PBEsol on HSE06 geometries gives Ti on Al's site next to interstitial H in wurtzite AlN (P63mc) (charge -2, spin 1, about Cs symmetry) a net spin on all the Al atoms of 0.28 electrons, a net spin on all the H atoms of 0.10 electrons, a net spin on all the N atoms of 0.30 electrons and a net spin on all the Ti atoms of 1.33 electrons.

PBEsol on HSE06 geometries predicts that a vacancy of Al next to interstitial H in theta-Al2O3 (C2/m) (charge +1, spin 3/2, on the Al site with 4 O at a mean 1.77 Å, about Cs symmetry) has a net spin on all the Al atoms of -0.04 electrons, a net spin on all the H atoms of 0.00 electrons and a net spin on all the O atoms of 3.04 electrons.